DFT results

When cristobalite-type NOP (I2_12_12_1) is calculated with DFT (PBEsol), the minimum optical phonon frequency ω_min at the Γ point (imaginary modes negative) is 214.9 cm-1.